## C10H4O2S4 [P-1]
rVV10 results
heat of formation: -0.18 eV atom⁻¹

## cubic AuAg [Pm-3m, cubic]
r2SCAN results
heat of formation: -0.03 eV atom⁻¹
lab value: Ag0.5Au0.5 (alloy, Fm-3m): formation enthalpy = -0.95 kcal/mol (solid solution)

## TiNi4In3 [I4/mmm]
PBEsol results
heat of formation: -0.27 eV atom⁻¹

## trigonal ScAgS$_2$ [P3m1, trigonal]
MACE-MPA-0 (machine-learned potential) results
heat of formation: -1.23 eV atom⁻¹

## cubic V$_3$InN [Pm-3m, cubic]
PET-OMAD-S (machine-learned potential) results
heat of formation: -0.63 eV atom⁻¹

## orthorhombic Sc$_3$Hf$_2$TaRu$_6$ [Cmmm, orthorhombic]
optB88-vdW results
remark: doubtful: it includes the strain energy of another functional's geometry
heat of formation: -0.72 eV atom⁻¹

## orthorhombic LaIrPb$_2$ [Cmcm, orthorhombic]
BEEF-vdW results
remark: doubtful: it includes the strain energy of another functional's geometry
heat of formation: -0.22 eV atom⁻¹

## orthorhombic Ti$_3$Mo [Immm, orthorhombic]
PET-MAD-S 1.6 (machine-learned potential) results
heat of formation: -0.10 eV atom⁻¹

## triclinic ordered MgSn$_{0.75}$Ge$_{0.25}$Sb$_2$ [P1, triclinic]
TPSS results
remark: doubtful: it includes the strain energy of another functional's geometry
heat of formation: -0.12 eV atom⁻¹

## Bi2TeO6 [Aea2]
r2SCAN results
heat of formation: -1.31 eV atom⁻¹

## rhombohedral Al$_7$P$_4$Sb$_3$ [R3m, rhombohedral]
TPSS results
remark: doubtful: it includes the strain energy of another functional's geometry
heat of formation: -0.34 eV atom⁻¹

## tetragonal Zn$_4$NiCuGa$_2$ [P4/mmm, tetragonal]
MS1 results
remark: doubtful: it includes the strain energy of another functional's geometry
heat of formation: -0.03 eV atom⁻¹

## hexagonal Sr$_4$PdCuZn$_2$ [P-6, hexagonal]
PBEsol results
heat of formation: -0.28 eV atom⁻¹

## tetragonal SrPtPb$_6$ [P4/mmm, tetragonal]
MACE-MPA-0 (machine-learned potential) results
heat of formation: -0.18 eV atom⁻¹

## cubic Au$_2$Al$_3$Zn [Pn-3m, cubic]
PBEsol results
heat of formation: -0.36 eV atom⁻¹

## rhombohedral PtW$_2$Te$_3$Se$_3$ [R3, rhombohedral]
TM results
remark: doubtful: it includes the strain energy of another functional's geometry
heat of formation: -0.02 eV atom⁻¹

## Hf6NiBi2 [P-62m]
TM results
remark: doubtful: it includes the strain energy of another functional's geometry
heat of formation: -0.33 eV atom⁻¹

## cubic CuAg$_7$ [Fm-3m, cubic]
vdW-DF3-opt1 results
remark: doubtful: it includes the strain energy of another functional's geometry
heat of formation: 0.05 eV atom⁻¹

## orthorhombic In$_3$Ga$_3$PSb$_5$ [Pmm2, orthorhombic]
LDA results
remark: doubtful: it includes the strain energy of another functional's geometry
heat of formation: 0.02 eV atom⁻¹

## triclinic C$_8$H$_6$BrN [P-1, triclinic]
r²SCAN+D3(BJ) results
heat of formation: -0.02 eV atom⁻¹

## rhombohedral Rh$_3$Cu$_2$ [R-3m, rhombohedral]
PET-OMAD-S (machine-learned potential) results
heat of formation: 0.03 eV atom⁻¹

## orthorhombic ReTiSe$_4$ [Cmmm, orthorhombic]
r²SCAN+rVV10 results
remark: doubtful: it includes the strain energy of another functional's geometry
heat of formation: -0.52 eV atom⁻¹

## triclinic ordered Ba$_{0.5}$Sr$_{0.5}$In$_2$O$_4$ [P1, triclinic]
HSE06 results
remark: doubtful: it includes the strain energy of another functional's geometry
heat of formation: -1.91 eV atom⁻¹

## tetragonal Hf$_2$MnPt$_9$ [I4/mmm, tetragonal]
PBEsol results
remark: not the ground state
heat of formation: -0.83 eV atom⁻¹